| crystal | case | theory | remark | equilibrium charge state for EF = E_VBM of a-InGaZnO4 [e] | q(EF = E_CBM), a-InGaZnO4 [e] |
|---|---|---|---|---|---|
| O vacancy with extra NH, near the a-SiO2/a-InGaZnO4 interface | 1.6 Å into the amorphous SiO2 from interface 1 | HISS | one site in one model; shallow levels aren't counted; the passivant doesn't stay bonded at the defect | 2 | 0.00 |
| N_O-H complex near the a-Al2O3/a-InGaZnO4 interface | 0.6 Å into the amorphous InGaZnO4 from interface 2 | TASK | one site in one model; shallow levels aren't counted; the passivant doesn't stay bonded at the defect; includes a wider rearrangement of the stack; a more oxidized form may be more stable | 6 | 0.00 |